Calculated properties

[SCAN+rVV10] Li2HfO3 (Cmmm): formation enthalpy = -3.15 eV per atom [lab value: Li2HfO3 (monoclinic, C2/c): formation enthalpy -1774 kJ/mol (298 K)]
[MACE-MPA-0 (machine-learned potential)] Sn3Zn3Sb4P2 (Cm): formation enthalpy = -0.06 eV per atom
[MACE-MPA-0 (machine-learned potential)] scandium indium silver selenide (Sc3In2AgSe8) (R3m): formation enthalpy = -1.11 eV per atom
[PBEsol] cesium rubidium yttrium selenide (CsRbY2Se4) (P-6m2): formation enthalpy = -1.76 eV per atom
[PET-OMAD-S (machine-learned potential)] Y3GeTe2 (P-3m1): formation enthalpy = -1.33 eV per atom
[r2SCAN-L] intermetallic NbPt (P4/mmm): formation enthalpy = -0.63 eV per atom
[rVV10] copper indium gallium sulfide (Cu2InGaS4) (I-4) (remark: doubtful: it includes the strain energy of another functional's geometry): formation enthalpy = -0.62 eV per atom
[PBEsol] La2CdCuSi2 (P-6m2): formation enthalpy = -0.55 eV per atom
[LDA] TaIrAl (P-62m) (remark: doubtful: it includes the strain energy of another functional's geometry): formation enthalpy = -0.63 eV per atom
[PBEsol] GaAlMn2LaB (P4mm): formation enthalpy = -0.39 eV per atom
[PBEsol] RhAgRbKF6 (F-43m): formation enthalpy = -1.97 eV per atom
[vdW-DF-cx] intermetallic ZnIn2 (I4/mcm): formation enthalpy = 0.04 eV per atom